Compound & Space group & Case & Theory & Remark & Result \\
\hline
monoclinic hafnium dioxide & P2$_{1}$/c & $\mathrm{Te_{O}}$ center, 3-fold Hf-coordinated O site, mean distance 2.08 Å, total magnetic moment 0 μB for q = +2 and 1 μB for q = +1 & DD-r2SCAN & it has rearranged away from the named sites; a lower electronic state was found; one charge is never the lowest (negative U); the host also self-traps holes; such values missed their lab check & E$_{em}$ for hole capture at q = +1 (vertical, if radiative) 1.74 eV; optical ionization energy (vertical) for hole detrapping from charge +2 5.31 eV \\
germanium & - & $\mathrm{Pt_{Ge}}$ center, μ$_{tot}$(q = 0) = 0 μB, μ$_{tot}$(q = -1) = 1 μB & HSE & the spin is unsure; such energies were too low in their lab check & vertical optical emission energy, conduction band to defect, charge 0 before capture 0.20 eV; vertical excitation energy from the defect level to the CBM, initial charge state -1 0.46 eV; E$_{em}$ for hole capture at q = -1 (vertical, if radiative) 0.34 eV; optical ionization energy (vertical) for hole detrapping from charge 0 0.59 eV \\
4H-SiC & P63mc & vacancy of C, on the quasi-cubic site of C, net spin 0 μB at charge +2 and 1 μB at charge +1 & r²SCAN & such energies were too low in their lab check & vertical optical emission energy, conduction band to defect, charge +2 before capture 0.87 eV; vertical excitation energy from the defect level to the CBM, initial charge state +1 1.96 eV; E$_{em}$ for hole capture at q = +1 (vertical, if radiative) 0.65 eV; optical ionization energy (vertical) for hole detrapping from charge +2 1.73 eV \\
cubic indium sesquioxide & - & $\mathrm{P_{O}}$ center, μ$_{tot}$(q = +4) = 1 μB, μ$_{tot}$(q = +3) = 0 μB & HSE & it has rearranged away from the named sites; one charge is never the lowest (negative U); such energies were too low in their lab check & vertical optical emission energy, conduction band to defect, charge +4 before capture 0.44 eV; vertical excitation energy from the defect level to the CBM, initial charge state +3 2.33 eV \\
β-gallia & - & $\mathrm{v_{O}}$ center, 3-coordinate O site, mean O–Ga bond length 1.87 Å, spin-only moments 1 μB (charge +1) and 0 μB (charge 0), charge +1 in a higher-lying local minimum & DD-r2SCAN & one charge is never the lowest (negative U); the host also self-traps holes; such values missed their lab check & E$_{em}$ for hole capture at q = 0 (vertical, if radiative) 1.44 eV; optical ionization energy (vertical) for hole detrapping from charge +1 4.30 eV \\
wurtzite GaN & P63mc & Mn on Ga's site, net spin 2 μB at charge +2 and 3 μB at charge +1 & DD-r2SCAN & such values missed their lab check & vertical optical emission energy, conduction band to defect, charge +2 before capture 2.34 eV; optical ionization energy (vertical) for hole detrapping from charge +2 1.35 eV \\
α-quartz silicon(IV) oxide & P3$_{2}$21 & $\mathrm{Pt_{i}}$ center, μ$_{tot}$(q = +1) = 1 μB, μ$_{tot}$(q = 0) = 0 μB & HISS & such values missed their lab check & vertical optical emission energy, conduction band to defect, charge +1 before capture 2.84 eV; vertical excitation energy from the defect level to the CBM, initial charge state 0 6.32 eV; E$_{em}$ for hole capture at q = 0 (vertical, if radiative) 2.65 eV; optical ionization energy (vertical) for hole detrapping from charge +1 6.13 eV \\
InGaZnO4 & P2/m & N on O's site next to a vacancy of O, with its cations ordered, on the O site with 2 Ga + 2 Zn neighbours at a mean 2.03 Å and the O site with 3 In + 1 Zn neighbours at a mean 2.12 Å, net spin 1 μB at charge +2 and 0 μB at charge +1, in a metastable form at charge +1 & r²SCAN & the pair isn't bound at some charges; such energies were too low in their lab check & vertical optical emission energy, conduction band to defect, charge +2 before capture 0.24 eV; optical ionization energy (vertical) for hole detrapping from charge +2 1.55 eV \\
zinc-blende GaAs & F-43m & Ni on Ga's site, net spin 3 μB at charge 0 and 2 μB at charge -1 & DD-r2SCAN & such values missed their lab check & vertical optical emission energy, conduction band to defect, charge 0 before capture 0.96 eV; vertical excitation energy from the defect level to the CBM, initial charge state -1 1.23 eV; E$_{em}$ for hole capture at q = -1 (vertical, if radiative) 0.11 eV; optical ionization energy (vertical) for hole detrapping from charge 0 0.39 eV \\
β-trisilicon tetranitride & - & $\mathrm{Ag_{Si}}$ center, μ$_{tot}$(q = 0) = 3 μB, μ$_{tot}$(q = -1) = 2 μB & HISS & such values missed their lab check & vertical optical emission energy, conduction band to defect, charge 0 before capture 4.60 eV; vertical excitation energy from the defect level to the CBM, initial charge state -1 6.07 eV; E$_{em}$ for hole capture at q = -1 (vertical, if radiative) 0.56 eV; optical ionization energy (vertical) for hole detrapping from charge 0 2.03 eV \\
alpha-aluminium oxide & - & $\mathrm{Ir_{Al}}$ center, μ$_{tot}$(q = -3) = 1 μB, μ$_{tot}$(q = -4) = 0 μB & HISS & one charge is never the lowest (negative U); an unsure charge correction; such values missed their lab check & vertical optical emission energy, conduction band to defect, charge -3 before capture 0.21 eV; vertical excitation energy from the defect level to the CBM, initial charge state -4 4.25 eV; E$_{em}$ for hole capture at q = -4 (vertical, if radiative) 5.20 eV; optical ionization energy (vertical) for hole detrapping from charge -3 9.24 eV \\
m-zirconium oxide & - & $\mathrm{H_{i}}$ center, net spin moment: 1 μB for charge 0, 0 μB for charge -1, metastable defect configuration for charge 0 & HSE & one charge is never the lowest (negative U); the host also self-traps holes; such energies were too low in their lab check & E$_{em}$ for hole capture at q = -1 (vertical, if radiative) 0.99 eV; optical ionization energy (vertical) for hole detrapping from charge 0 4.50 eV \\
elemental silicon & - & $\mathrm{H_{i}}$-$\mathrm{Ag_{Si}}$, μ$_{tot}$(q = +1) = 1 μB, μ$_{tot}$(q = 0) = 2 μB & r²SCAN & the spin is unsure; such energies were too low in their lab check & vertical optical emission energy, conduction band to defect, charge +1 before capture 0.63 eV; vertical excitation energy from the defect level to the CBM, initial charge state 0 0.75 eV; optical ionization energy (vertical) for hole detrapping from charge +1 0.15 eV \\
cubic boron monoarsenide & - & $\mathrm{v_{B}}$ center, μ$_{tot}$(q = 0) = 3 μB, μ$_{tot}$(q = -1) = 2 μB & r²SCAN & the spin is unsure; such energies were too low in their lab check & vertical optical emission energy, conduction band to defect, charge 0 before capture 0.88 eV; vertical excitation energy from the defect level to the CBM, initial charge state -1 1.06 eV; E$_{em}$ for hole capture at q = -1 (vertical, if radiative) 0.32 eV; optical ionization energy (vertical) for hole detrapping from charge 0 0.50 eV \\
zincblende GeSi & - & $\mathrm{S_{Si}}$ center, ordered alloy, total magnetic moment 0 μB for q = +2 and 1 μB for q = +1 & DD-r2SCAN & such values missed their lab check & vertical optical emission energy, conduction band to defect, charge +2 before capture 0.73 eV; vertical excitation energy from the defect level to the CBM, initial charge state +1 0.79 eV; E$_{em}$ for hole capture at q = +1 (vertical, if radiative) 0.31 eV; optical ionization energy (vertical) for hole detrapping from charge +2 0.37 eV \\